Simulation summary

tetragonal Sc$_2$Pt$_2$Pb (P4/mbm, No. 127) / r2SCAN / D$_{calc}$ 11.69 g cm⁻³ / energy relative to competing phases -21 meV atom⁻¹ / atomization energy per atom 5.51 eV/atom / density of states at the Fermi level 0.45 per eV per atom
triclinic Mn$_3$CrO$_6$ (P1, No. 1) / r2SCAN+U / D$_{calc}$ 5.11 g cm⁻³ / energy relative to competing phases 69 meV atom⁻¹
orthorhombic Co$_3$NiB$_2$ (Fmm2, No. 42) / r2SCAN / D$_{calc}$ 8.24 g cm⁻³ / energy relative to competing phases 26 meV atom⁻¹ / atomization energy per atom 5.39 eV/atom / density of states at the Fermi level 0.44 per eV per atom
EuS3 (P-421m) / r2SCAN+D3 / D$_{calc}$ 4.90 g cm⁻³ / energy relative to competing phases 99 meV atom⁻¹ / density of states at the Fermi level 0.09 per eV per atom
monoclinic KMn$_2$O$_4$ (Pm, No. 6) / r2SCAN+U / D$_{calc}$ 3.72 g cm⁻³ / energy relative to competing phases 43 meV atom⁻¹
monoclinic KCrMoF$_7$ (Cm, No. 8) / r2SCAN+U / D$_{calc}$ 3.88 g cm⁻³ / energy relative to competing phases 88 meV atom⁻¹
cubic Ni$_8$Zn$_3$Ga$_3$Sn$_2$ (Pm$\bar{3}$m, No. 221), ISPIN = 1 / r2SCAN / D$_{calc}$ 9.10 g cm⁻³ / atomization energy per atom 3.76 eV/atom / density of states at the Fermi level 0.433 per eV per atom
Hg2CdO2 (C2/m) / r2SCAN / D$_{calc}$ 10.53 g cm⁻³ / energy relative to competing phases 18 meV atom⁻¹ / atomization energy per atom 2.20 eV/atom
orthorhombic K$_2$NiTe$_2$ (Immm, No. 71) / PBE / D$_{calc}$ 4.05 g cm⁻³ / energy relative to competing phases 34 meV atom⁻¹ / atomization energy per atom 2.93 eV/atom
cubic Na$_2$RuVO$_6$ (Fm$\bar{3}$m, No. 225) / r2SCAN / D$_{calc}$ 4.58 g cm⁻³ / atomization energy per atom 4.88 eV/atom / density of states at the Fermi level 0.092 per eV per atom
trigonal PbTiMoO$_6$ (P312, No. 149) / r2SCAN / D$_{calc}$ 6.05 g cm⁻³ / atomization energy per atom 5.70 eV/atom
tetragonal AgCuHgI$_4$ (I$\bar{4}$, No. 82) / r2SCAN+rVV10 / D$_{calc}$ 6.11 g cm⁻³ / energy relative to competing phases 4 meV atom⁻¹ / atomization energy per atom 2.25 eV/atom
tetragonal ordered Cd$_{0.5}$Zn$_{0.5}$Te (P$\bar{4}$m2, No. 115) / r2SCAN / D$_{calc}$ 5.65 g cm⁻³ / atomization energy per atom 2.33 eV/atom
NaLiS (P213) / r2SCAN / D$_{calc}$ 1.68 g cm⁻³ / atomization energy per atom 3.21 eV/atom
cubic TaVTc$_2$ (Fm$\bar{3}$m, No. 225) / r2SCAN / D$_{calc}$ 11.98 g cm⁻³ / energy relative to competing phases 49 meV atom⁻¹ / atomization energy per atom 6.75 eV/atom / density of states at the Fermi level 0.31 per eV per atom
MnSn (P63/mmc) / PBE / D$_{calc}$ 7.17 g cm⁻³ / energy relative to competing phases 164 meV atom⁻¹ / atomization energy per atom 3.38 eV/atom / density of states at the Fermi level 0.69 per eV per atom
monoclinic Tb$_2$Ir$_2$CuAl (C2/m, No. 12) / r2SCAN / D$_{calc}$ 12.49 g cm⁻³ / density of states at the Fermi level 0.431 per eV per atom
rhombohedral Sc$_4$Fe$_2$PdHg (R$\bar{3}$m, No. 166) / r2SCAN / D$_{calc}$ 6.93 g cm⁻³ / energy relative to competing phases 189 meV atom⁻¹ / atomization energy per atom 4.01 eV/atom / density of states at the Fermi level 0.71 per eV per atom
monoclinic yttrium monobromide (C2/m, No. 12) / r2SCAN+rVV10 / D$_{calc}$ 4.95 g cm⁻³ / atomization energy per atom 4.32 eV/atom / density of states at the Fermi level 0.341 per eV per atom
tetragonal Gd$_2$MgPd$_2$ (P4/mbm, No. 127) / r2SCAN / D$_{calc}$ 8.07 g cm⁻³ / energy relative to competing phases 4 meV atom⁻¹ / atomization energy per atom 4.31 eV/atom / density of states at the Fermi level 0.63 per eV per atom
L21 Fe$_2$TiSb / r2SCAN / D$_{calc}$ 8.38 g cm⁻³ / energy relative to competing phases 137 meV atom⁻¹ / atomization energy per atom 4.29 eV/atom / density of states at the Fermi level 0.29 per eV per atom
YbScNiSi2 (C2/m) / r2SCAN / D$_{calc}$ 6.40 g cm⁻³ / energy relative to competing phases 48 meV atom⁻¹ / atomization energy per atom 4.80 eV/atom / density of states at the Fermi level 0.62 per eV per atom
rhombohedral Ni$_2$FeSbO$_6$ (R3, No. 146) / r2SCAN+U / D$_{calc}$ 6.16 g cm⁻³ / energy relative to competing phases 23 meV atom⁻¹
rhombohedral NiTiN$_2$ (R$\bar{3}$m, No. 166) / r2SCAN+rVV10 / D$_{calc}$ 6.08 g cm⁻³ / atomization energy per atom 5.81 eV/atom